Calculated properties

| Crystal | Case | Method | Remark | Co-adsorption energy of both molecules before reaction (negative if bound) [eV] | Reaction energy (from the separated reactants to the separated products) [eV] | Reaction energy (from the separated reactants to the adsorbed products, before desorption) [eV] | Desorption energy of both gaseous products [eV] |
|---|---|---|---|---|---|---|---|
| amorphous SiO2 with 2.1 OSiMe3 and 2.1 OH per nm² | etch step (*O)3Si(OSi(CH3)3) + HF(g) + NH3(g) → (*O)3SiF + NH3(g) + Si(CH3)3(OH)(g) (HF replacing OSi(CH3)3, with NH3 as the proton's relay), at the Si that starts bonded to O at 1.59, O at 1.61, O at 1.65 and O at 1.65 Å, whose 1.59 Å bond breaks, 1.45 nm² cell | r2SCAN+rVV10 | not checked against measurements; one patch of a glass that a learned potential made; one site of one small amorphous model | -1.55 | 0.02 | -0.78 | 0.80 |